First-principles data

BiTaOF6 (Cmme)
functional: r2SCAN
net spin moment: 0.00 μB/atom

Li₈SrPt (No. 148)
functional: r2SCAN
net spin moment: 0.00 μB/atom

CsYBr3 (P63/mmc)
functional: r2SCAN+rVV10
net spin moment: 0.00 μB/atom

Ni2P3S (P-1)
functional: r2SCAN
net spin moment: 0.00 μB/atom

Li4BaAl (R-3m)
functional: PBEsol
net spin moment: 0.00 μB/atom

TcRh₃ (No. 166)
functional: r2SCAN
net spin moment: 0.00 μB/atom

BiNbO₄ (No. 13)
functional: PBE
net spin moment: 0.00 μB/atom

CrB-type ZrSi
functional: PBE
net spin moment: 0.00 μB/atom

HgZnBO₃ (No. 8)
functional: r2SCAN+rVV10
net spin moment: 0.00 μB/atom

hexagonal BaVSe₃ (No. 194)
functional: r2SCAN
net spin moment: 0.20 μB/atom

Sn₂OS (No. 129)
functional: r2SCAN+rVV10
net spin moment: 0.00 μB/atom

TiP₂OS₆ (No. 43)
functional: r2SCAN
net spin moment: 0.00 μB/atom

Ca₃CoScO₆ (No. 167)
functional: r2SCAN
net spin moment: 0.00 μB/atom

PbMg(CO₃)₂ (No. 155)
functional: r2SCAN
net spin moment: 0.00 μB/atom

NaMo6S8 (R-3)
functional: r2SCAN
net spin moment: 0.00 μB/atom

AgBeAlO₃ (No. 160)
functional: r2SCAN
net spin moment: 0.00 μB/atom

ordered Cd₀.₅Zn₁.₅TiO₄ (No. 5)
functional: r2SCAN
net spin moment: 0.00 μB/atom

Ba₂Pd₃Ge₅ (No. 72)
functional: r2SCAN
net spin moment: 0.00 μB/atom

LiNi2P2 (I4/mmm)
functional: PBEsol
net spin moment: 0.00 μB/atom

ZrAl₃SiC₄ (No. 156)
functional: r2SCAN
net spin moment: 0.00 μB/atom

TiNbH₄ (No. 123)
functional: r2SCAN
net spin moment: 0.00 μB/atom

LiCa2ScC4 (Immm)
functional: r2SCAN
net spin moment: 0.00 μB/atom

Pd₂AsI₂ (No. 160)
functional: r2SCAN+rVV10
net spin moment: 0.00 μB/atom

Ta₂WRe (No. 225)
functional: r2SCAN
net spin moment: 0.00 μB/atom

TiTa2Te6 (P-31m)
functional: r2SCAN+rVV10
net spin moment: 0.00 μB/atom

ScVB₄ (No. 71)
functional: r2SCAN
net spin moment: 0.00 μB/atom

AlSeCl (No. 11)
functional: r2SCAN+rVV10
net spin moment: 0.00 μB/atom

α-KHF₂
functional: r2SCAN+rVV10
net spin moment: 0.00 μB/atom

In2O3 (P-3m1)
functional: HSE06
net spin moment: 0.00 μB/atom

Ni₃GaAl₂ (No. 191)
functional: r2SCAN
net spin moment: 0.00 μB/atom

zircon TbVO₄
functional: r2SCAN
remark: 4f moments left out
net spin moment: 0.00 μB/atom

NaGaOSe (P63/m)
functional: r2SCAN+rVV10
net spin moment: 0.00 μB/atom